Relaxed structures from a DFT study of interstitial O near the interface of monoclinic HfO2(001) on amorphous SiO2

They can include metastable forms and reference structures, such as a clean host or a free molecule. Learned potentials proposed many of the starting structures, and made any amorphous part.

A periodic cell (Hf50O179Si39, charge -2), relaxed in r2SCAN:
268
Lattice="11.4649 0 0 0.1224 11.5557 0 0 0 26.6217" pbc="T T T"
O 3.101 8.584 0.039
O 0.867 9.488 0.044
O 3.475 11.308 0.015
O 0.547 4.082 0.112
O 10.52 1.812 0.18
O 1.185 6.852 0.236
O 6.249 4.14 0.306
O 9.617 5.332 0.502
O 7.5 0.246 0.642
O 2.835 2.266 0.583
Hf 5.741 11.398 0.664
O 5.464 6.886 0.999
Hf 3.554 6.751 1.093
Hf 10.666 9.093 1.21
Hf 0.813 2.164 1.308
Hf 7.826 4.477 1.293
Hf 4.798 3.2 1.415
Hf 9.166 0.751 1.484
Hf 2.524 10.054 1.455
Hf 0.187 5.57 1.625
O 3.602 4.826 1.742
Hf 6.928 8.002 1.654
O 1.248 0.219 1.81
O 5.873 9.707 1.843
O 8.358 2.669 1.851
O 10.64 7.253 2.058
O 5.532 1.45 2.365
O 7.803 6.154 2.511
O 10.186 10.718 2.518
O 0.976 3.752 2.577
O 3.326 8.408 2.567
O 0.844 9.308 2.571
O 3.917 11.008 2.704
O 10.874 1.711 2.771
O 6.333 4.03 2.836
O 1.776 6.3 2.773
O 8.671 8.665 2.755
O 8.15 0.54 3.325
O 3.697 2.91 3.31
O 10.379 5.07 3.255
O 5.977 7.626 3.566
Hf 7.155 2.283 3.702
Hf 2.642 4.619 3.713
Hf 9.48 6.949 3.731
Hf 4.863 9.352 3.736
Hf 0.569 11.304 3.738
Hf 3.997 1.051 4.018
Hf 8.709 10.272 4.123
Hf 10.886 3.275 4.158
Hf 6.33 5.72 4.172
Hf 1.732 8.038 4.16
O 1.952 1.058 4.305
O 4.34 5.442 4.444
O 6.684 10.064 4.444
O 8.87 3.019 4.522
O 11.212 7.622 4.563
O 1.963 10.069 4.566
O 5.893 1.319 5.058
O 1.313 3.64 5.127
O 3.711 8.199 5.146
O 10.602 10.455 5.109
O 8.239 5.896 5.154
O 4.425 10.751 5.314
O 11.17 1.405 5.367
O 6.607 3.775 5.394
O 2.053 6.036 5.371
O 8.919 8.353 5.4
O 3.621 1.99 5.961
O 10.506 4.295 5.999
O 8.315 11.269 5.963
O 5.962 6.55 6.091
Hf 1.602 1.776 6.262
Hf 8.487 4.038 6.346
Hf 3.9 6.4 6.346
O 1.378 8.493 6.271
Hf 6.287 10.968 6.281
Hf 10.832 8.575 6.397
Hf 2.991 9.7 6.577
Hf 9.934 0.395 6.717
Hf 5.325 2.763 6.716
Hf 0.768 5.055 6.767
Hf 7.687 7.33 6.796
O 2.04 11.454 6.989
O 8.957 2.208 7.14
O 4.324 4.531 7.113
O 6.702 9.113 7.09
O 11.127 6.721 7.192
O 6.221 1.052 7.67
O 1.653 3.355 7.727
O 10.889 10.252 7.688
O 8.549 5.633 7.809
O 3.997 7.962 7.757
O 4.759 10.547 7.888
O 0.078 1.305 7.983
O 7.008 3.623 8.004
O 2.408 5.939 8.02
O 9.335 8.193 8.061
O 2.101 9.4 8.547
O 8.842 0.079 8.556
O 4.306 2.46 8.574
O 11.159 4.695 8.671
O 6.656 7.048 8.712
Hf 7.907 1.863 8.896
Hf 3.302 4.221 8.944
Hf 5.625 8.825 8.889
Hf 1.082 11.122 8.878
Hf 10.206 6.483 9.065
Hf 4.703 0.595 9.253
Hf 0.153 2.882 9.377
Hf 7.084 5.208 9.426
Hf 2.489 7.601 9.38
Hf 9.369 9.826 9.364
O 2.694 0.325 9.634
O 7.37 9.552 9.715
O 5.074 4.914 9.844
O 0.504 7.176 9.846
O 9.625 2.441 9.891
O 11.253 10.126 10.228
O 6.588 0.828 10.258
O 2.017 3.175 10.315
O 8.937 5.389 10.445
O 4.405 7.743 10.386
O 7.315 3.294 10.54
O 5.106 10.241 10.484
O 0.449 0.988 10.569
O 2.797 5.605 10.615
O 9.664 7.918 10.746
O 4.318 1.596 11.087
O 2.09 8.844 11.102
O 8.956 10.935 11.17
O 11.24 3.865 11.286
Hf 2.314 1.218 11.511
O 6.686 6.117 11.531
Hf 9.2 3.624 11.595
Hf 4.682 5.94 11.593
Hf 7.038 10.45 11.58
Hf 0.103 8.265 11.676
Hf 6.12 2.19 11.779
Hf 10.743 11.525 11.839
Hf 3.828 9.465 11.868
Hf 1.549 4.586 12.011
Hf 8.398 7.021 12.345
O 2.993 11.139 12.34
O 7.498 8.746 12.366
O 4.992 3.848 12.475
O 1.438 6.885 12.547
O 11.012 9.829 12.73
O 9.621 1.641 12.811
O 7.182 0.658 12.887
O 2.523 2.886 12.852
O 3.978 7.742 13.011
O 7.588 3.067 13.059
O 9.353 4.915 13.117
O 5.431 10.498 13.076
O 0.674 0.674 13.166
O 10.469 7.069 13.162
O 3.276 5.409 13.253
Si 3.986 3.097 13.527
O 4.756 1.59 13.628
Si 8.226 1.694 13.643
Si 2.689 6.894 13.566
O 0.494 4.794 13.666
Si 10.597 5.588 13.922
Si 5.006 0.034 14.228
O 8.045 6.915 14.346
O 1.583 9.834 14.276
Si 0.807 11.294 14.466
O 3.879 3.541 15.037
O 2.258 7.395 15.056
O 3.901 11.022 15.081
O 10.758 11.037 15.053
O 8.175 1.662 15.273
O 6.108 0.219 15.393
O 10.425 5.421 15.534
Si 1.574 8.789 15.524
O 8.915 9.117 15.536
O 1.492 0.404 15.735
Si 8.186 7.66 15.741
O 11.483 8.641 15.929
Si 10.31 9.776 15.977
Si 6.862 1.365 16.223
Si 2.875 11.103 16.305
O 5.968 2.719 16.435
O 6.727 7.854 16.398
Si 4.581 3.576 16.472
O 2.406 9.58 16.69
O 4.767 5.147 16.79
O 8.98 6.896 16.969
Si 10.226 5.877 17.059
O 3.489 2.957 17.482
O 10.189 10.332 17.476
O 3.4 0.298 17.573
O 0.083 6.635 17.609
O 4.527 7.71 17.627
O 7.19 0.767 17.693
Si 6.043 8.307 17.77
Si 4.147 6.152 17.905
O 6.289 9.893 17.87
O 2.56 5.996 18.043
O 10.009 4.674 18.172
Si 3.061 1.681 18.356
O 1.486 1.694 18.688
Si 7.012 11.073 18.708
Si 1.175 6.386 18.761
Si 10.043 10.577 19.048
O 6.588 7.677 19.177
O 4.861 5.684 19.275
O 10.72 0.366 19.438
O 8.447 10.672 19.368
Si 10.692 4.379 19.645
O 1.363 7.717 19.64
O 3.974 1.751 19.671
O 0.64 5.177 19.694
Si 0.365 1.463 19.839
O 10.75 9.365 19.863
O 5.933 11.392 19.864
O 10.999 2.833 19.963
Si 6.066 6.419 20.056
O 7.301 5.41 20.254
O 1.807 10.151 20.425
Si 0.727 8.931 20.475
Si 4.814 0.811 20.675
O 9.749 4.875 20.858
O 1.163 1.011 21.198
O 3.669 0.016 21.534
O 5.834 1.743 21.492
Si 8.282 5.035 21.489
O 5.429 6.812 21.499
Si 2.19 11.25 21.576
O 5.191 4.201 22.014
O 0.517 8.512 22.022
O 7.733 3.621 22.121
Si 6.239 3.019 22.38
Si 5.03 5.704 22.623
O 8.266 6.264 22.554
O 1.741 10.6 23.003
O 3.551 5.841 23.196
Si 0.82 9.289 23.414
O 6.07 5.83 23.85
O 6.083 2.47 23.897
Si 7.421 6.706 23.895
O 7.019 8.261 24.026
O 10.909 9.726 24.107
O 10.205 0.603 24.445
O 1.733 4.575 24.418
O 1.575 8.264 24.416
O 11.127 3.028 24.504
O 8.391 10.334 24.537
O 3.543 1.488 24.596
Si 3.219 5.154 24.645
Si 4.848 2.442 24.927
O 10.826 5.64 24.854
O 4.218 3.917 24.973
Si 9.895 10.658 24.958
Si 0.324 4.38 25.136
O 8.267 6.208 25.166
Si 7.203 9.421 25.193
Si 11.092 1.624 25.277
O 5.95 10.366 25.563
O 1.159 1.147 25.701
O 3.406 6.196 25.802
Si 9.733 6.364 25.836
Si 2.794 1.121 25.997
Si 1.641 8.183 26.032
O 10.147 7.854 26.199
O 5.258 1.83 26.378
O 7.636 8.66 26.554
O 10.003 10.691 26.581

A periodic cell (Hf50O179Si39, charge -1, net moment 1 μB), relaxed in r2SCAN:
268
Lattice="11.4649 0 0 0.1224 11.5557 0 0 0 26.6217" pbc="T T T"
O 2.898 8.576 0.038
O 10.52 1.811 0.126
O 0.557 4.041 0.076
O 7.966 8.847 0.142
O 3.482 11.287 0.058
O 1.154 6.695 0.16
O 6.155 4.146 0.303
O 0.598 9.31 0.276
O 2.8 2.258 0.536
O 9.662 5.255 0.548
O 7.475 0.273 0.611
Hf 5.715 11.406 0.676
O 5.469 7.007 0.797
Hf 3.557 6.767 0.988
Hf 10.085 9.004 0.987
Hf 7.763 4.482 1.246
Hf 0.794 2.175 1.275
Hf 9.148 0.777 1.433
Hf 4.73 3.183 1.398
Hf 2.415 10.026 1.47
Hf 0.162 5.558 1.599
O 3.607 4.878 1.741
Hf 6.842 8.005 1.704
O 1.217 0.246 1.772
O 8.333 2.688 1.824
O 5.853 9.745 1.894
O 10.626 7.304 1.985
O 5.464 1.415 2.356
O 10.106 10.682 2.411
O 7.756 6.154 2.467
O 0.936 3.747 2.562
O 3.315 8.377 2.558
O 8.639 8.646 2.741
O 10.856 1.677 2.777
O 6.302 4.012 2.824
O 1.713 6.303 2.796
O 0.967 9.479 2.835
O 3.784 10.944 2.803
O 8.125 0.552 3.288
O 3.609 2.89 3.257
O 10.365 5.093 3.262
O 5.913 7.592 3.515
Hf 7.149 2.29 3.696
Hf 2.619 4.636 3.706
Hf 9.502 6.944 3.712
Hf 0.479 11.346 3.676
Hf 4.827 9.36 3.763
Hf 3.973 1.056 4.02
Hf 1.745 8.023 4.143
Hf 8.679 10.295 4.09
Hf 10.875 3.287 4.161
Hf 6.318 5.687 4.175
O 1.927 0.964 4.331
O 8.857 3.018 4.516
O 4.327 5.406 4.464
O 6.669 10.03 4.457
O 11.206 7.611 4.559
O 1.897 10.094 4.919
O 5.879 1.329 5.042
O 1.305 3.644 5.113
O 8.227 5.907 5.124
O 10.556 10.487 5.056
O 3.696 8.213 5.163
O 11.156 1.445 5.385
O 6.6 3.787 5.392
O 2.051 6.051 5.389
O 8.908 8.36 5.386
O 4.431 10.76 5.351
O 3.604 2.041 5.913
O 8.301 11.297 5.928
O 10.496 4.329 5.983
O 5.951 6.571 6.066
O 1.362 8.574 6.209
Hf 1.593 1.766 6.28
Hf 8.481 4.048 6.349
Hf 6.298 10.967 6.296
Hf 3.899 6.391 6.363
Hf 10.766 8.597 6.382
Hf 9.919 0.415 6.714
Hf 5.312 2.761 6.715
Hf 3.062 9.723 6.681
Hf 0.763 5.06 6.772
Hf 7.671 7.332 6.793
O 8.954 2.223 7.141
O 4.343 4.542 7.136
O 6.709 9.121 7.107
O 2.153 11.518 7.101
O 11.194 6.785 7.206
O 6.21 1.058 7.665
O 1.645 3.359 7.721
O 10.892 10.266 7.653
O 8.555 5.647 7.788
O 3.995 7.963 7.772
O 4.773 10.535 7.924
O 0.075 1.299 7.986
O 7.007 3.627 8.005
O 2.413 5.938 8.031
O 9.331 8.201 8.048
O 8.822 0.076 8.535
O 2.059 9.369 8.548
O 4.273 2.442 8.554
O 11.15 4.704 8.652
O 6.65 7.038 8.7
Hf 7.901 1.869 8.904
Hf 5.638 8.817 8.927
Hf 1.087 11.133 8.901
Hf 3.304 4.222 8.963
Hf 10.212 6.497 9.073
Hf 4.693 0.602 9.28
Hf 0.151 2.892 9.383
Hf 7.085 5.206 9.435
Hf 2.49 7.589 9.421
Hf 9.365 9.836 9.369
O 2.703 0.269 9.703
O 7.377 9.535 9.736
O 9.625 2.438 9.886
O 5.079 4.899 9.863
O 0.51 7.15 9.879
O 11.245 10.131 10.22
O 6.581 0.833 10.259
O 2.016 3.177 10.315
O 8.945 5.381 10.422
O 4.412 7.739 10.4
O 7.318 3.293 10.544
O 5.119 10.235 10.513
O 0.453 0.994 10.574
O 2.808 5.607 10.63
O 9.67 7.912 10.746
O 4.314 1.617 11.09
O 2.093 8.852 11.117
O 8.956 10.951 11.158
O 11.241 3.871 11.279
Hf 2.31 1.214 11.545
O 6.696 6.121 11.534
Hf 9.202 3.624 11.597
Hf 4.691 5.932 11.618
Hf 7.044 10.452 11.604
Hf 0.103 8.257 11.698
Hf 6.122 2.194 11.795
Hf 10.742 11.531 11.844
Hf 3.832 9.474 11.898
Hf 1.549 4.591 12.028
Hf 8.404 7.025 12.372
O 7.518 8.755 12.387
O 3.019 11.152 12.388
O 5 3.853 12.496
O 1.447 6.881 12.559
O 11.003 9.831 12.726
O 9.63 1.65 12.809
O 7.194 0.664 12.889
O 2.529 2.894 12.861
O 3.983 7.738 13.021
O 7.597 3.071 13.061
O 9.35 4.929 13.105
O 5.449 10.499 13.093
O 0.686 0.67 13.163
O 10.477 7.071 13.181
O 3.279 5.407 13.27
Si 3.991 3.1 13.546
O 4.764 1.591 13.631
Si 2.694 6.894 13.586
Si 8.237 1.7 13.65
O 0.484 4.789 13.671
Si 10.588 5.582 13.94
Si 5.018 0.037 14.245
O 1.584 9.829 14.282
O 8.073 6.922 14.367
Si 0.822 11.299 14.474
O 3.875 3.531 15.057
O 2.257 7.399 15.07
O 3.919 11.016 15.097
O 10.771 11.05 15.052
O 8.192 1.667 15.278
O 6.126 0.229 15.399
O 10.396 5.379 15.544
Si 1.577 8.796 15.543
O 8.925 9.14 15.537
O 1.513 0.41 15.734
Si 8.225 7.673 15.762
O 11.488 8.66 15.958
Si 10.318 9.8 15.99
Si 6.879 1.374 16.232
Si 2.89 11.108 16.319
O 5.986 2.729 16.43
O 6.767 7.836 16.426
Si 4.598 3.58 16.484
O 2.417 9.586 16.7
O 4.792 5.153 16.785
O 9.057 6.939 16.982
Si 10.264 5.87 17.072
O 3.519 2.966 17.51
O 0.182 6.565 17.55
O 10.188 10.372 17.482
O 3.413 0.308 17.583
O 7.2 0.783 17.704
O 4.573 7.708 17.667
Si 6.085 8.314 17.791
Si 4.216 6.142 17.936
O 6.322 9.902 17.861
O 2.638 5.969 18.126
O 10.014 4.717 18.232
Si 3.074 1.688 18.373
O 1.498 1.702 18.698
Si 7.024 11.084 18.714
Si 1.222 6.375 18.763
Si 10.05 10.601 19.058
O 6.654 7.707 19.2
O 4.993 5.662 19.269
O 8.456 10.694 19.386
O 10.728 0.386 19.457
O 1.367 7.742 19.593
O 3.975 1.746 19.697
Si 10.717 4.402 19.694
O 0.66 5.206 19.729
Si 0.381 1.476 19.855
O 10.756 9.381 19.861
O 5.93 11.381 19.863
O 11.025 2.851 19.983
Si 6.151 6.442 20.074
O 7.4 5.472 20.34
O 1.816 10.156 20.424
Si 0.736 8.936 20.454
Si 4.819 0.796 20.686
O 9.809 4.874 20.949
O 1.179 1.014 21.212
O 5.85 1.72 21.501
O 5.47 6.829 21.502
O 3.678 0.003 21.555
Si 8.34 5.018 21.577
Si 2.196 11.245 21.582
O 5.23 4.198 21.982
O 0.535 8.489 21.998
O 7.758 3.591 22.147
Si 6.254 3.003 22.375
Si 5.037 5.697 22.582
O 8.309 6.179 22.726
O 1.732 10.582 23.006
O 3.546 5.827 23.122
Si 0.774 9.29 23.385
O 6.069 2.465 23.898
O 6.009 5.808 23.869
Si 7.403 6.573 24.035
O 10.832 9.77 23.993
O 10.167 0.664 24.338
O 7.133 8.134 24.297
O 11.262 2.951 24.433
O 1.712 4.667 24.375
O 1.407 8.288 24.484
O 8.327 10.365 24.493
O 3.536 1.425 24.586
Si 3.221 5.164 24.58
O 10.708 5.456 24.776
Si 9.847 10.732 24.826
Si 4.817 2.419 24.903
O 4.152 3.878 24.919
Si 0.345 4.327 25.096
Si 11.119 1.579 25.229
O 8.141 5.961 25.345
Si 7.312 9.396 25.322
O 1.15 1.027 25.678
O 3.47 6.195 25.736
O 5.977 10.192 25.707
Si 9.69 6.174 25.805
Si 2.78 1.069 25.985
O 10.108 7.694 26
Si 1.411 8.146 26.096
O 5.23 1.819 26.366
O 9.978 10.761 26.442

A periodic cell (Hf50O179Si39, charge -1, net moment 1 μB), relaxed in r2SCAN:
268
Lattice="11.4649 0 0 0.1224 11.5557 0 0 0 26.6217" pbc="T T T"
O 10.513 1.83 0.122
O 0.551 4.074 0.065
O 2.891 8.634 0.095
O 7.95 8.832 0.113
O 3.461 11.309 0.087
O 1.168 6.73 0.193
O 6.181 4.151 0.29
O 2.791 2.285 0.511
O 9.668 5.295 0.532
O 0.604 9.309 0.526
O 7.472 0.237 0.634
Hf 5.693 11.403 0.706
O 5.458 6.998 0.776
Hf 3.545 6.771 0.983
Hf 10.01 9.015 0.993
Hf 0.8 2.222 1.243
Hf 7.783 4.479 1.24
Hf 9.145 0.774 1.42
Hf 4.754 3.189 1.385
Hf 0.151 5.573 1.595
Hf 2.427 10.094 1.561
O 3.629 4.878 1.744
Hf 6.841 7.972 1.678
O 1.217 0.31 1.792
O 8.336 2.678 1.802
O 5.872 9.713 1.878
O 10.652 7.346 1.997
O 5.5 1.44 2.348
O 10.159 10.678 2.412
O 7.772 6.154 2.456
O 0.943 3.76 2.562
O 3.313 8.354 2.562
O 8.634 8.661 2.719
O 10.84 1.736 2.758
O 6.321 4.012 2.813
O 1.721 6.266 2.796
O 3.894 10.971 2.766
O 3.586 2.853 3.236
O 10.367 5.109 3.244
O 8.174 0.557 3.291
O 1.292 9.744 3.305
O 5.924 7.581 3.502
Hf 0.261 0.018 3.701
Hf 7.174 2.292 3.693
Hf 2.64 4.602 3.711
Hf 9.514 6.962 3.715
Hf 4.869 9.352 3.742
Hf 4.002 1.055 4.036
Hf 1.787 7.914 4.126
Hf 8.701 10.296 4.11
Hf 10.903 3.331 4.191
Hf 6.344 5.679 4.173
O 1.98 0.818 4.418
O 6.678 10.045 4.434
O 8.886 3.039 4.5
O 4.346 5.389 4.453
O 11.243 7.558 4.551
O 5.9 1.308 5.017
O 1.355 3.618 5.136
O 8.247 5.927 5.11
O 3.681 8.229 5.133
O 10.591 10.542 5.063
O 4.39 10.713 5.347
O 11.191 1.47 5.362
O 6.628 3.779 5.377
O 2.081 6.063 5.394
O 8.969 8.388 5.362
O 3.652 2.039 5.921
O 1.399 8.864 5.949
O 8.311 11.282 5.926
O 10.522 4.374 5.97
O 5.977 6.565 6.05
Hf 6.309 10.967 6.296
Hf 1.682 1.729 6.391
Hf 8.506 4.046 6.353
Hf 3.944 6.335 6.37
Hf 10.865 8.621 6.354
Hf 9.951 0.416 6.735
Hf 5.362 2.762 6.738
Hf 3.162 9.58 6.713
Hf 0.794 5.067 6.802
Hf 7.716 7.347 6.785
O 1.895 11.233 6.825
O 8.959 2.22 7.118
O 4.345 4.518 7.117
O 6.717 9.121 7.075
O 11.318 6.849 7.229
O 6.191 1.028 7.631
O 1.661 3.395 7.748
O 4.035 7.927 7.729
O 10.909 10.256 7.675
O 8.595 5.651 7.763
O 4.755 10.488 7.932
O 0.055 1.284 7.978
O 7.043 3.635 7.977
O 2.453 5.937 8.03
O 9.359 8.192 8.012
O 2.639 0.94 8.22
O 8.812 0.073 8.502
O 2.077 9.312 8.514
O 11.157 4.707 8.634
O 4.478 2.551 8.654
O 6.698 7.043 8.664
Hf 7.886 1.854 8.904
Hf 5.68 8.808 8.939
Hf 1.188 11.125 8.905
Hf 3.339 4.221 8.998
Hf 10.234 6.512 9.065
Hf 4.528 0.586 9.272
Hf 9.398 9.836 9.343
Hf 0.18 2.885 9.39
Hf 7.114 5.212 9.425
Hf 2.489 7.557 9.457
O 7.415 9.507 9.712
O 5.102 4.994 9.813
O 9.639 2.42 9.876
O 0.524 7.113 9.913
O 6.511 0.861 10.194
O 11.277 10.182 10.195
O 2.059 3.153 10.347
O 4.411 7.752 10.324
O 8.973 5.389 10.407
O 2.838 11.228 10.358
O 7.328 3.304 10.509
O 5.187 10.224 10.499
O 0.534 1.035 10.558
O 2.817 5.618 10.612
O 9.699 7.93 10.705
O 4.231 1.594 11.055
O 2.048 8.842 11.14
O 8.965 10.985 11.087
O 11.265 3.879 11.267
O 6.726 6.164 11.498
Hf 9.206 3.622 11.581
Hf 4.715 6.025 11.575
Hf 7.053 10.448 11.593
Hf 2.295 1.238 11.686
Hf 6.089 2.192 11.745
Hf 0.098 8.261 11.707
Hf 3.723 9.759 11.823
Hf 10.736 11.546 11.78
Hf 1.551 4.637 12.039
O 4.996 3.908 12.371
Hf 8.421 7.036 12.369
O 7.627 8.79 12.392
O 1.434 6.864 12.55
O 10.959 9.858 12.695
O 7.207 0.678 12.764
O 9.643 1.654 12.783
O 2.537 2.978 12.903
O 3.929 7.915 12.893
O 3.334 11.444 12.934
O 7.591 3.068 13.003
O 5.485 10.455 13.028
O 0.72 0.604 13.117
O 9.361 4.918 13.097
O 3.365 5.52 13.211
O 10.475 7.069 13.173
Si 4.042 3.202 13.505
Si 2.736 6.991 13.509
O 4.788 1.707 13.574
Si 8.219 1.685 13.585
O 0.487 4.789 13.68
Si 10.587 5.58 13.94
Si 4.725 0.001 14.077
O 1.58 9.775 14.226
O 8.051 6.912 14.351
Si 0.847 11.25 14.454
O 3.987 3.72 14.991
O 2.301 7.389 15.027
O 10.81 11.014 15.069
O 5.96 0.297 15.181
O 8.148 1.599 15.2
O 3.988 10.779 15.239
O 10.388 5.395 15.543
Si 1.538 8.735 15.495
O 8.88 9.145 15.531
O 1.587 0.373 15.665
Si 8.176 7.674 15.745
O 11.43 8.549 15.806
Si 10.314 9.736 15.953
Si 6.777 1.308 16.086
Si 2.876 11.001 16.349
O 5.983 2.708 16.401
O 6.712 7.823 16.396
Si 4.606 3.559 16.456
O 2.257 9.528 16.722
O 4.805 5.082 16.937
O 9 6.936 16.967
Si 10.215 5.881 17.067
O 3.454 2.841 17.33
O 7.136 0.686 17.544
O 10.272 10.221 17.481
O 0.108 6.6 17.586
O 3.312 0.198 17.657
O 4.512 7.665 17.654
Si 6.018 8.28 17.762
O 6.215 9.865 17.857
Si 4.15 6.115 17.991
O 2.564 5.946 18.113
O 9.964 4.71 18.207
Si 3.015 1.652 18.314
Si 6.976 11.063 18.627
O 1.443 1.731 18.658
Si 1.161 6.359 18.776
Si 10.03 10.547 19.027
O 6.608 7.676 19.168
O 8.423 10.661 19.276
O 10.694 0.353 19.391
O 4.853 5.718 19.392
O 3.941 1.791 19.622
O 1.314 7.701 19.647
Si 10.659 4.377 19.665
O 0.611 5.162 19.714
Si 0.324 1.462 19.801
O 5.929 11.444 19.801
O 10.938 2.82 19.95
O 10.705 9.372 19.931
Si 6.099 6.457 20.096
O 7.335 5.457 20.328
O 1.779 10.13 20.423
Si 0.697 8.914 20.491
Si 4.783 0.833 20.61
O 9.759 4.867 20.921
O 1.125 1.005 21.16
O 3.64 0.027 21.475
O 5.781 1.754 21.47
Si 2.162 11.255 21.54
Si 8.295 5.013 21.551
O 5.505 6.874 21.558
O 5.213 4.231 22.004
O 7.728 3.586 22.134
O 0.546 8.484 22.051
Si 6.219 3.011 22.359
Si 5.039 5.729 22.609
O 8.278 6.179 22.702
O 1.711 10.626 22.991
O 3.543 5.857 23.136
Si 0.754 9.345 23.405
O 6.049 2.458 23.88
O 6.002 5.822 23.907
O 10.782 9.819 23.95
Si 7.396 6.599 24.016
O 10.126 0.701 24.345
O 7.119 8.164 24.265
O 11.246 2.975 24.431
O 1.717 4.664 24.365
O 8.286 10.407 24.505
O 3.531 1.421 24.586
Si 3.222 5.172 24.581
O 1.353 8.428 24.595
O 10.723 5.494 24.762
Si 9.813 10.761 24.813
Si 4.81 2.419 24.898
O 4.149 3.882 24.93
Si 0.343 4.349 25.079
Si 11.102 1.6 25.221
O 8.162 6.024 25.327
Si 7.278 9.412 25.308
O 1.135 1.041 25.667
O 3.451 6.209 25.736
O 5.948 10.201 25.722
Si 9.708 6.217 25.787
Si 2.767 1.078 25.98
O 10.154 7.731 26
Si 1.391 8.217 26.196
O 5.231 1.821 26.362
O 9.989 10.757 26.428
